| crystal | space group | theory | remark | formation enthalpy [eV/atom] |
|---|---|---|---|---|
| RhCu7 | P2/m | BEEF-vdW | doubtful: it includes the strain energy of another functional's geometry | 0.05 |
| MgSiB4 | P6/mmm, no. 191 | r²SCAN | - | 0.19 |